First-principles data

| formula | space group | system | functional | result |
|---|---|---|---|---|
| Al2PAs | P3m1 | biaxial ε_∥ = +3%, (0001) plane | DFT (PBEsol) | lowest optical phonon at the zone centre (negative if imaginary) 84.98 cm⁻¹ |
| NaZn2Ge2 | I4/mmm | +2% strain along the [001] axis, no transverse cell relaxation | DFT (PBEsol) | lowest optical phonon at the zone centre (negative if imaginary) 54.58 cm⁻¹ |
| Cd6ZnS7 | I-4m2 | - | Stillinger-Weber (force field) | lowest optical phonon at the zone centre (negative if imaginary) 43.72 cm⁻¹ |
| K3NaTe2O8 | P-3m1 | - | DFT (PBEsol) | lowest optical phonon at the zone centre (negative if imaginary) -50.04 cm⁻¹; mean electronic relative permittivity 2.776; long-wavelength refractive index (mean over directions) 1.666; birefringence (extraordinary less ordinary index) 0.023 |